When Li on Ga's site in ZnInGaO4 (R3m) is calculated with r2SCAN meta-GGA, the unpaired electrons (charge +1) is 1, the unpaired electrons (charge -1) is 1 and the unpaired electrons (charge -2) is 0.0. We ran ωB97M-V//ωB97X-D3(BJ) on the gas-phase dissociation TeMe(NHMe)⁻ → TeMe + NHMe⁻ (remark: not checked against measurements; the ion is at best metastable) and found that its dissociation energy at 0 K is 1.49 eV. When the gas-phase reaction MoOF3 + SiH4 → Mo(O)HF2 + SiH3F is calculated with transition-state theory on ωB97M(2)//PBE0-D3(BJ) (remark: not checked against measurements), the log10 of the rate per molecule in s⁻¹ under 100 Pa of the co-reactant (200 °C) is -0.2, the log10 of the rate per molecule in s⁻¹ under 100 Pa of the co-reactant (300 °C) is 0.2 and the log10 of the rate per molecule in s⁻¹ under 100 Pa of the co-reactant (400 °C) is 0.5. We ran ωB97M-V//ωB97X-D3(BJ) on the gas-phase electron-impact dissociative ionization TaOBr + e⁻ → Br⁺ + TaO + 2e⁻ (remark: not checked against measurements; a ground state's spin is unsure) and found that its thermochemical threshold energy at 0 K is 15.24 eV. We ran a collision-limit estimate on CCSD(T)//PBE0-D3(BJ) on the gas-phase reaction Ga(acac) → Ga + acac (acac: acetylacetonato) (remark: not checked against measurements) and found that its log10 of an upper bound on the high-pressure rate constant in s⁻¹ (200 °C) is -28.3, its log10 of an upper bound on the high-pressure rate constant in s⁻¹ (300 °C) is -20.4 and its log10 of an upper bound on the high-pressure rate constant in s⁻¹ (400 °C) is -14.8. When Al_Zn at the 180° (10-10) domain wall in wurtzite ZnO (IDB* (zigzag) domain wall, total defect charge q = +1, one per 201 Å² of wall area, no bowing or kinks during wall motion) is calculated with r²SCAN+rVV10 (remark: not checked against measurements; uncorrected for its images' field, which can attract the wall), the barrier for the wall to step through the defect (easier direction) is 2.744 eV, the barrier for the wall to step through the defect (harder direction) is 2.906 eV, the highest overall climb for the wall to pass the defect (easier direction) is 3.069 eV and the highest overall climb for the wall to pass the defect (harder direction) is 3.070 eV. When AlH(CH3) adsorbed on Al-terminated θ-CuAl2(001) precovered with 15.7 Al per nm² (surface cell area 1.46 nm²) is calculated with r²SCAN+rVV10//rev-vdW-DF2 (remark: the same calculation in rev-vdW-DF2 missed its lab check on clean surfaces), the formation energy (against Al(s) and CH4(g)) is 0.10 eV and the change in adsorption energy from the clean surface (positive if weaker) is 0.06 eV. We ran HSE06 hybrid DFT on O interstitial in an amorphous In-Ga mixed oxide (In:Ga = 1:2 by moles of metal) (at a site where it rests at charge 0 as a peroxide ion, with O bonded to Ga at 1.90 Å, Ga at 1.97 Å, and O bonded to In at 2.15 Å, In at 2.26 Å, Fermi level at the conduction band minimum, against ½O2) (remark: a learned potential made the glass; not checked against measurements, and a related check on crystals missed; a single hole may be bound too weakly; one site in one model) and found that its formation energy (charge -1) is 0.25 eV. When Al(N(CH3)2)2(acac)* dissociation into Al(N(CH3)2)2* and acac* on Al/Ni-terminated NiAl(110) (acac: acetylacetonate) is calculated with RPBE//rev-vdW-DF2 (remark: this method puts whole depositions too far uphill), the reaction energy (each species adsorbed separately) is 0.53 eV. When MoO2Cl2 adsorbed on a full inhibitor layer of 2,2,6,6-tetramethyl-3,5-heptanedione (enol) (bound by Hthd → C11H19O2* + ½ H2; 1.3 per nm²), less one molecule per cell, on pristine Mo(110) (1.54 nm² supercell) is calculated with transition-state theory on optB88-vdW//r²SCAN+rVV10 (remark: not checked against measurements; with estimated vibrations), the Arrhenius activation energy of molecular desorption (400 °C) is 4.34 eV, the log10 of the rate constant of molecular desorption in s⁻¹ (250 °C) is -23.7, the log10 of the rate constant of molecular desorption in s⁻¹ (400 °C) is -14.3 and the log10 of the rate constant of molecular desorption in s⁻¹ (550 °C) is -8.4. When one impact of a neutral 15 eV Ar atom on fluorinated monoclinic HfO2(-111) surface with 18.3 F atoms per nm² (incident along the normal, aimed at a point 0.1 Å from the middle of the widest gap between the top atoms, on a line that passes 1.73 Å from F 1.0 Å above the top and 1.85 Å from F 0.3 Å above the top, slab at 0 K, depths below the host's highest atom, negative above it) is calculated with r²SCAN molecular dynamics (remark: one trajectory, not a mean), the distance from the projectile to its nearest atom (at 1.3 fs) is 3.43 Å, the distance from the projectile to its nearest atom (at 8.9 fs) is 2.89 Å, the distance from the projectile to its nearest atom (at 16.6 fs) is 2.42 Å, the distance from the projectile to its nearest atom (at 24.5 fs) is 2.11 Å, the distance from the projectile to its nearest atom (at 33.5 fs) is 1.89 Å and the distance from the projectile to its nearest atom (at 37.7 fs) is 1.79 Å. We ran PBE0-D3(BJ) on the gas-phase reaction Mg(EtCp)2 → Mg(EtCp) + EtCp (remark: not checked against measurements) and found that its bond dissociation enthalpy at 298 K is 320.1 kJ/mol and its reaction entropy at 298 K and 1 bar is 205 J/(mol K). We ran r2SCAN meta-GGA on Al migration by the vacancy mechanism in hcp Ru (P63/mmc) (path: the lowest for long-range travel, on Ru's site, paired with a vacancy of Ru) (remark: a rival form or path lies close; the same calculation in PBEsol missed its lab check) and found that its lowest principal value of the saddle's elastic dipole less the ground state's orientation average (positive if it expands the crystal) is -1.4 eV, its middle principal value of the saddle's elastic dipole less the ground state's orientation average (positive if it expands the crystal) is 0.2 eV and its highest principal value of the saddle's elastic dipole less the ground state's orientation average (positive if it expands the crystal) is 11.6 eV. When the gallium–gold neutral-atom pair in isolation (classical trajectories on the repulsive branch of the lowest potential curve found, at the stated c.m. energy) is calculated with scalar-relativistic LDA (remark: not checked against measurements), the momentum-transfer cross section (at 100 eV) is 4.66 Å², the momentum-transfer cross section (at 300 eV) is 3.05 Å², the momentum-transfer cross section (at 1000 eV) is 1.72 Å² and the momentum-transfer cross section (at 3000 eV) is 0.961 Å². We ran harmonic transition-state theory on rev-vdW-DF2 on the reaction TiCpNCl* → TiNCl* + (Cp)* on N/Ti-terminated TiN(100) (remark: this method missed its lab check on barriers; DFT didn't follow the whole path) and found that its log10 of the forward rate constant in s⁻¹ (200 °C) is -0.6, its log10 of the forward rate constant in s⁻¹ (300 °C) is 1.9, its log10 of the forward rate constant in s⁻¹ (400 °C) is 3.6 and its log10 of the backward rate constant in s⁻¹ (300 °C, per site at unit coverages) is 11.9. When CHCHCCH adsorbed on Rh(111) is calculated with rev-vdW-DF2, the shortest bond from adsorbate C to surface Rh is 1.97 Å, the C-H bond length within the adsorbate is 1.10 Å and the longest C-C bond length within the adsorbate is 1.45 Å. When a substitutional nitrogen impurity (N_{C}) in C (Fd-3m, cubic) (charge -1, atom: C with 3 C at 1.45 to 1.46 Å, 2.2 Å from the defect) is calculated with r²SCAN ΔSCF (remark: such values missed their lab check), the core-level C 1s binding-energy shift (relative to the perfect crystal) is -4.91 eV, the initial-state part of the C 1s shift (relative to the perfect crystal) is -4.47 eV and the final-state (screening) part of the C 1s shift (relative to the perfect crystal) is -0.44 eV. When the reaction H2O(g) → OH* + H* (dissociative adsorption) at the two atoms of one dimer (bare Si and bare Si) on otherwise H-saturated Si(001)(2×1) (2.36 nm² surface cell) is calculated with r²SCAN+rVV10 (remark: this method missed its lab check on barriers), the activation barrier (from the adsorbed state) is 0.21 eV, the transition-state energy (relative to the separated reactants) is -0.57 eV and the reverse barrier is 2.24 eV. When polar orthorhombic (Pca21) ZrO2 with Ce on 6.25% of the cation sites ((001) film, in-plane biaxial strain 0%, a single quasi-random Zr30Ce2O64 configuration, best (lowest) unconstrained path found for reversing P in 32 f.u.) is calculated with r2SCAN meta-GGA (remark: not checked against measurements), the switching barrier is 31.7 meV per formula unit. We ran ωB97X-D3(BJ) on gaseous CH2ClI⁻ (doublet, in loosely held pieces, anion of: chloroiodomethane) and found that its Hirshfeld charge on the C atom is -0.12 e, its Hirshfeld charge on each H atom is 0.04 e, its Hirshfeld charge on the Cl atom is -0.08 e, its Hirshfeld charge on the I atom is -0.88 e, its Hirshfeld spin population on the C atom is 0.73 and its Hirshfeld spin population on each H atom is 0.05. We ran r²SCAN+rVV10 on the reaction P-O + HCl → P-Cl + H-O of one molecule with one P-O bond in Si32P4O74 model of phosphosilicate glass with one phosphorus atom per eight silicon atoms (mean value for 3 representative bonds) (remark: this method missed its lab check on reaction energies; the glass is a bond-switching model) and found that its reaction energy (from the free gas and the empty glass, negative if favourable) is 0.68 eV. We ran DD-RSH-CAM on an antimony substitutional on titanium (Sb_{Ti}) in cubic SrTiO3 (remark: this method missed its lab check on levels) and found that its zero phonon line (hole capture at charge 0) is 4.01 eV, its relaxation energy (hole capture at charge 0) is 0.99 eV, its mean phonon energy (hole capture at charge 0) is 96 meV, its lower bound on the Huang Rhys factor (hole capture at charge 0) is 10.2, its classical barrier to nonradiative capture (hole capture at charge 0) is 2.31 eV and its emission peak if radiative (hole capture at charge 0) is 3.02 eV. We ran PBEsol (partly with r²SCAN force constants) + T-matrix and Boltzmann transport on a gold substitutional on magnesium (Au_{Mg}) in rock-salt MgO (defect density 1e20 cm-3, +1 charge state, 2 unpaired spins, electron-phonon scattering not included) (remark: the same calculation in r2SCAN missed its lab check on dopants that give free carriers; leaves out scattering by the defect's spin or reorientation) and found that its lattice thermal conductivity at 300 K (with only the defect's mass change) is 41.9 W/(m K). When the reaction Ta((CH3)3CN)(N(CH3)2)3(g) + 2 SiCl4(g) + 1/2 H2(g) → TaSi2(s) + CH3C(CH2)CH3(g) + 2 CH3NCH2(g) + 2 HCN(g) + 8 HCl(g) is calculated with r²SCAN+rVV10//rev-vdW-DF2 (remark: this method missed its lab check, putting depositions too far uphill), the electronic reaction energy is 13.82 eV, the reaction free energy with each gas at 1 bar (200 °C) is 5.97 eV, the reaction free energy with each gas at 1 bar (300 °C) is 4.56 eV and the reaction free energy with each gas at 1 bar (400 °C) is 3.14 eV.